Simulation summary

We ran optB88-vdW//r2SCAN+rVV10 on the reaction Ru(EtCp)2 → C14H17Ru* + H* (by C-H scission; Ru(EtCp)2 = bis(ethylcyclopentadienyl)ruthenium) at a full inhibitor layer of aniline (bound by aniline → C6H6N* + ½ H2; 2.6 per nm²), less one molecule per cell, on clean (110) surface of molybdenum (1.54 nm² cell) (remark: not checked against measurements) and found that its transition-state energy relative to the separated reactants is -0.73 eV, its E$_{a}$ from the adsorbed state is 0.19 eV, its shift of the transition-state energy by the inhibitor, inhibited less uninhibited surface, each at its best site is 1.76 eV and its ΔE$_{rxn}$ (separated reactants → adsorbed products) is -1.69 eV.
We ran RPBE on r2SCAN geometries on an extra Al atom in amorphous Zr61Ni39 (relaxed from the largest voids, mean over sites) (remark: not checked against measurements; a learned potential made the glass; other atoms move most in some hops) and found that its saddle-point energy of the lowest-barrier hop relative to bulk Al is 0.30 eV.
When L12 TaRh$_{3}$ (Pm$\bar{3}$m, cubic) is calculated with PBEsol + Boltzmann transport (remark: the same calculation in r2SCAN missed its lab check), the λ$_{mfp}$ at 295 K, from ρλ/ρ$_{e}$-ph is 12.2 nm and the current-weighted mean electron scattering length λ$_{mfp}$ at 295 K is 14.3 nm.
When Ni$_\text{Si}$ in 4H-SiC (P6$_{3}$mc, hexagonal) (4H polytype, charge +1, spin 1/2, on the hexagonal site of Si, about Cs symmetry, nucleus: Si with 4 C at 1.87 to 1.89 Å, 3.13 Å from the atom with the most spin, mean of 2 alike) is calculated with r2SCAN on HSE06 geometries (remark: the isotropic part lacks core polarization), the ²⁹Si isotropic hyperfine coupling constant is -13.0 MHz and the ²⁹Si anisotropic hyperfine parameter b (with A∥ = a + 2b) is -2.13 MHz.
We ran ωB97M-V//ωB97X-D3(BJ) on the gas-phase dissociation ZrEtCl2⁻ (rearranged) → ZrCl2⁻ + C2H5 (remark: not checked against measurements; a ground state's spin is unsure) and found that its ΔE$_{diss}$(0 K) is 2.45 eV.
We ran r2SCAN meta-GGA on Ti$_\text{i}$ diffusion in tetragonal MoSi$_{2}$ (I4/mmm, tetragonal) (remark: not checked against measurements; may not be converged with the cell's size) and found that its transition-state solution energy of Ti, highest saddle, vs. elemental bulk Ti is 7.02 eV.
When the reaction Mg(C5H5)2(g) + H* → MgC5H5* + C5H6(g) (exchange with a surface group; the molecule's C atom bonds to the surface group's H atom, and the rest of the molecule stays on the surface) at a surface P atom on H-passivated In$_{0.5}$Ga$_{0.5}$P(001) with a 2×2 reconstruction (one H on each dimer, 1.28 nm² cell) is calculated with rev-vdW-DF2//r2SCAN+rVV10 (remark: not checked against measurements; one random arrangement of the alloy), the reactant adsorption energy (negative if bound) is -0.78 eV, the reaction energy from separated reactants to separated products is 0.07 eV, the product-complex energy relative to the separated reactants (products adsorbed, not yet desorbed) is -0.25 eV and the desorption energy E$_{des}$ (gaseous product) is 0.32 eV.
We ran transition-state theory on RPBE with r2SCAN+rVV10's prefactor on one Mo atom adsorbed on two Cu monolayers grown pseudomorphically on Ru(0001) (remark: not checked against measurements; the adatom is metastable, as it's lower once it enters or rearranges the surface; functionals disagree on its spin; the added element's arrangement is assumed; only a scale, as the barrier is under 3 kT) and found that its hop frequency per pathway in the easiest direction at 25 °C is 3.1e+12 s⁻¹, its hop frequency per pathway in the easiest direction at 100 °C is 3.2e+12 s⁻¹, its hop frequency per pathway in the easiest direction at 250 °C is 3.4e+12 s⁻¹ and its hop frequency per pathway in the easiest direction at 400 °C is 3.5e+12 s⁻¹.
We ran PBE0-D3(BJ)//ωB97X-D3(BJ) on gaseous IrOI (name: iodooxoiridium) (remark: a ground state's spin is unsure) and found that its triplet energy relative to the singlet (without ZPE) is -0.02 eV.
We ran HSE06 on r2SCAN geometries on a Ga atom (neighbours O at 1.84, 1.84, 1.86 and 1.88 Å; nearest metal Ga at 2.98 Å; 2.39 Å from the defect) at interstitial H (charge +1; as a hydroxyl; nearest metals Ga at 2.4 Å, Zn at 2.5 Å, Zn at 2.7 Å, Zn at 2.8 Å and Ga at 2.9 Å) in amorphous InGaZnO$_{4}$ (remark: such values missed their lab check; a learned potential made the glass; includes a lasting rearrangement of the glass) and found that its ⁷¹Ga NMR quadrupolar coupling parameter C_Q is 14.2 MHz and its asymmetry η$_{Q}$ of the quadrupole coupling tensor is 0.62.
We ran r2SCAN-D4//ωB97X-D3(BJ) on the gas-phase dissociation MoCpCl → MoCp + Cl (remark: not checked against measurements) and found that its bond dissociation energy (BDE) at 0 K is 5.27 eV.
When the gas-phase dissociative electron attachment e⁻ + InMe3(C2H4) → InMe2(C2H4)⁻ + CH3 is calculated with r2SCAN-D4//ωB97X-D3(BJ) (remark: not checked against measurements), the thermochemical threshold at 0 K is 1.60 eV.
We ran RPBE-D3//r2SCAN+rVV10 on ZrCl$_{4}$ on the chlorinated monoclinic HfO$_{2}$($\bar{1}$11) slab, terminal Cl at 2.3 nm⁻² and bridging Cl at 6.9 nm⁻² (coverage 0.76 per nm², intact) (remark: not checked against measurements) and found that its energy of adsorption, negative when adsorption is favorable is -0.43 eV.
When vacancy-assisted silicon migration in cubic TaC (Fm$\bar{3}$m, cubic) (on C's site, paired with a vacancy of C, rich limits set by the pure elements or spontaneous vacancies, ignoring other compounds) is calculated with RPBE on r2SCAN geometries (remark: the same calculation in r2SCAN missed its lab check; diffusion in real samples may be far faster), the diffusion activation energy at the equilibrium vacancy concentration under Ta-rich conditions is 2.99 eV and the diffusion activation energy at the equilibrium vacancy concentration under C-rich conditions is 3.40 eV.
We ran DFT (PBEsol) on V$_\text{Pt}$–Cu$_\text{Pt}$ in Pt (in the lowest form on its migration path) (remark: a rival form or path lies close; this method missed its lab check) and found that its trace of the relaxation volume tensor is -9.9 Å^3.
When the reaction Si2Cl6 → Si2Cl5* + Cl* on clean (111) surface of copper (0.88 nm² cell) is calculated with RPBE//r2SCAN+rVV10 (remark: not checked against measurements), the energy change from isolated reactants to adsorbed products, surface annealed is 0.52 eV.
We ran HSE06 on r2SCAN geometries on an O atom (bonded to 4 In; 2.94 Å from the defect) at an O vacancy (charge 0; the missing O was bonded to 2 In and 2 Zn; nearest metals In at 1.3 Å, In at 1.8 Å, Zn at 2.3 Å, Zn at 2.7 Å and Ga at 3.5 Å) in amorphous multicomponent oxide with In, Ga and Zn cations in a mole ratio of 2:1:1 (remark: such values missed their lab check; a learned potential made the glass; includes a lasting rearrangement of the glass) and found that its C_Q(¹⁷O) is 2.27 MHz.
When the reaction O-H* + Ru(EtCp)2 → O-Ru(EtCp)* + EtCpH (Ru(EtCp)2 = bis(ethylcyclopentadienyl)ruthenium) at a full inhibitor layer of 3-hexyne (bound by hexyne + H* → C6H11*; 3.0 per nm²), less one molecule per cell, on m-ZrO$_{2}$($\bar{1}$11) hydroxylated with 4.5 bridging OH nm⁻² (1.33 nm² cell, gas at 10 Pa) is calculated with transition-state theory on r2SCAN+rVV10 (remark: not checked against measurements; the reference layer relaxed to a lower form; with estimated vibrations), the 250 °C desorption rate constant of the gaseous product, as log10(k/s⁻¹) is 9.1 and the lg of the reactive collision probability at the surface at 250 °C is -21.5.
When H$_\text{i}$–C$_\text{Si}$ in Si (charge 0, C3v symmetry, local vibrational mode: the 3rd highest of 4, 2-fold degenerate) is calculated with HSE06 at r2SCAN's lattice, the harmonic vibrational frequency (64-site supercell, single k-point) is 654 cm^-1.
We ran detailed balance with unit sticking on RPBE//rev-vdW-DF2 on CH$_{3}$(ads) on CoSi(100) with Co/Si termination (remark: the same calculation in rev-vdW-DF2 missed its lab check on binding energies) and found that its log10(k$_{des}$/s⁻¹) at 200 °C is -1.1, its log10(k$_{des}$/s⁻¹) at 300 °C is 1.9 and its log10(k$_{des}$/s⁻¹) at 400 °C is 4.1.
When an In atom (bonded to 6 O; 3.80 Å from the defect) at an O vacancy holding one H (charge +1; as H on metal; the missing O was bonded to 3 In and 1 Ga; nearest metals Ga at 1.8 Å, In at 2.3 Å, In at 2.4 Å, Ga at 3.2 Å and In at 3.3 Å) in non-crystalline In-Ga oxide of metal composition In:Ga = 1:1 is calculated with r2SCAN meta-GGA (remark: such values missed their lab check, which had only other elements; a learned potential made the glass), the ¹¹⁵In nuclear quadrupole coupling constant (C_Q) is -198 MHz and the asymmetry η$_{Q}$ of the quadrupole coupling tensor is 0.22.
When Co$_\text{i}$ in zinc blende Ge$_{0.5}$Si$_{0.5}$ (F$\bar{4}$3m, cubic) is calculated with r2SCAN with HSE06 band edges (remark: a lower state may be missing; less sure for a partly filled d or f shell; a charge may not be stable), the ε(+/0) − E$_{v}$ is 0.79 eV, the donor ionization energy (+/0) is 0.30 eV, the acceptor ionization energy (0/-) is 1.01 eV and the E$_{c}$ − ε(0/-) is 0.08 eV.
When an O atom (bonded to 2 In and 1 Ga; 3.78 Å from the defect) at an O vacancy (charge 0; the missing O was bonded to 2 In and 1 Ga; nearest metals In at 1.5 Å, In at 1.8 Å, Ga at 1.9 Å, Ga at 3.5 Å and In at 3.6 Å) in amorphous In-Ga oxide (In:Ga = 2:1) is calculated with LAK on r2SCAN geometries (remark: such values missed their lab check; a learned potential made the glass), the C_Q(¹⁷O) is 5.26 MHz.
When the β-Si$_{3}$N$_{4}$(0001) termination carrying 6.0 OH + 6.0 NH per nm² is calculated with r2SCAN on r2SCAN+rVV10 geometries (remark: the surface is metastable, as it has a lower form), the optical dielectric constant ε$_{∞}$ at the center of a thin slab, perpendicular to the surface is 4.0.
We ran transition-state theory on r2SCAN+rVV10 on a lone Cu adatom at a step of Ag(100) whose edge runs along a close-packed row (remark: this method missed its lab check on barriers) and found that its Γ$_{hop}$ per path for step descent at 25 °C is 0.0072 s⁻¹, its Γ$_{hop}$ per path for step descent at 100 °C is 6.5 s⁻¹, its Γ$_{hop}$ per path for step descent at 250 °C is 15000 s⁻¹ and its Γ$_{hop}$ per path for step descent at 400 °C is 1.1e+06 s⁻¹.
We ran DD-PBE0 on an O vacancy in amorphous In-Ga-Zn oxide (In:Ga:Zn = 2:1:2) (mean over sites) (remark: a learned potential made the glass; may be too deep; leaves out levels buried in the valence band, so may be too shallow; some of its traps are shallow in r2SCAN, and may ionise in a larger cell) and found that its E$_{KS}$ − E$_{CBM}$ for the filled defect level, q = 0 is -1.94 eV.
We ran B2GP-PLYP-D3(BJ)//ωB97X-D3(BJ) on the gas-phase ion-pair formation e⁻ + Ti(iPr)Cl3 → TiCl3⁻ + iPr⁺ + e⁻ (remark: not checked against measurements) and found that its thermochemical threshold at 0 K is 7.52 eV.
We ran scalar-relativistic r2SCAN on an isolated Si⁰–Sc⁰ atom pair (lowest electronic state found, spin-unrestricted) and found that its number of spin-up minus spin-down electrons with the atoms 0.15 Å apart is 3, its number of spin-up minus spin-down electrons with the atoms 0.2 Å apart is 3, its number of spin-up minus spin-down electrons with the atoms 0.25 Å apart is 3, its number of spin-up minus spin-down electrons with the atoms 0.3 Å apart is 3, its number of spin-up minus spin-down electrons with the atoms 0.35 Å apart is 1 and its number of spin-up minus spin-down electrons with the atoms 0.4 Å apart is 1.
We ran HISS on Ir on Ga's site in CuAu-I ordered InGaAs2 (P-4m2) (net spin 0 μB at charge +2 and 1 μB at charge +1) (remark: such values missed their lab check) and found that its structural relaxation energy of the q = +2 state from the atomic positions of the q = +1 state is 0.18 eV, its Huang-Rhys parameter for charge state +2, from the relaxed geometry of charge state +1 is 14, its energy of the effective phonon mode at charge +2, 1D configuration coordinate for the +2/+1 transition is 12 meV, its structural relaxation energy of the q = +1 state from the atomic positions of the q = +2 state is 0.19 eV, its Huang-Rhys parameter for charge state +1, from the relaxed geometry of charge state +2 is 14 and its energy of the effective phonon mode at charge +1, 1D configuration coordinate for the +2/+1 transition is 13 meV.
When rock salt AlN with Zn on 12.5% of the cation sites and Zr on 12.5% of the cation sites (stress-free, one quasi-random Al36Zn6Zr6N48 cell) is calculated with DFT (PBEsol) (remark: not checked against measurements), the a-axis lattice constant is 4.174 angstrom.
We ran r2SCAN+rVV10 on HfO$_{2}$ + 3.12 at.% Sr (cation basis), orthorhombic Pbca, antipolar, with 1.56% of O sites empty to balance the dopant charge (stress-free, one quasi-random Hf31SrO63 cell) (remark: not checked against measurements) and found that its energy referenced to the polar Pca21 structure is -19.2 meV per formula unit.
When SiMe3(NEt2) adsorbed on amorphous SiO2 with 4.1 F per nm² (coverage 0.69 per nm², intact) is calculated with HSE06-D3//r2SCAN+rVV10 (remark: not checked against measurements; one small patch, and a learned potential made the glass; the surface is metastable, as it has a lower form), the energy of adsorption, negative when adsorption is favorable is -0.76 eV.